Mn$_{2}$(SO$_{4}$)$_{3}$ (R$\bar{3}$) (T/K = 300) was studied in r2SCAN+U, where its lattice thermal conductivity equals 2.2 W/(m K), its isotopically pure lattice thermal conductivity equals 2.2 W/(m K), its lattice thermal conductivity in 100 nm grains equals 1.7 W/(m K), its lattice thermal diffusivity equals 1.1 mm²/s and its heat capacity weighted anharmonic linewidth percent of frequency equals 1.9.
Within DFT (r2SCAN), AgRu(SO$_{4}$)$_{2}$ (C2/m) (T/K = 300) is found to have a lattice thermal conductivity (a) of 1.6 W/(m K), a lattice thermal conductivity (b) of 2.8 W/(m K) and a lattice thermal conductivity (c) of 0.79 W/(m K).
K2CoV2O7 (P-421m) (at 300 K) was studied in r2SCAN+U, where its lattice thermal conductivity equals 1.2 W/(m K), its isotopically pure lattice thermal conductivity equals 1.2 W/(m K), its lattice thermal diffusivity equals 0.63 mm²/s and its heat capacity weighted anharmonic linewidth percent of frequency equals 4.6.
KIn(CO$_{3}$)$_{2}$ (R$\bar{3}$) (T/K = 300) was studied in DFT (r2SCAN), where its lattice thermal conductivity (a) equals 3.9 W/(m K), its lattice thermal conductivity (b) equals 3.9 W/(m K) and its lattice thermal conductivity (c) equals 1.4 W/(m K).